First-principles data

- indium metaphosphate (space group No. 9): r2SCAN formation energy -2.27 eV/atom
- OSeTi (space group No. 166): HSE06 theoretical lowest direct bandgap 0.85 eV
- Ag₃CuF₆ (space group No. 87): HSE06 largest site-resolved magnetic moment 1.24 μB, J_s 0.00 T, min(E_non-FM) − E_FM -10 meV per magnetic atom
- Lu₂MgSe₄ (space group No. 65): r2SCAN shear modulus 42 GPa, elastic modulus (E) 102 GPa
- kesterite-type CZGeS: HSE06 net magnetization 0.00 μB/atom
- cobaltic fluoride (space group No. 15), transition: Néel: r²SCAN+U linear response T_N^MFA (linear response) 478 K, linear-response magnon bandwidth W 67 meV, spin-wave speed c from linear-response exchange parameters 22.7 km/s
- Co₂Mn (space group No. 164): r2SCAN net magnetization 2.32 μB/atom
- Li2CO3 (space group P63/mcm): r2SCAN shear modulus 45.9 GPa, elastic modulus (E) 116 GPa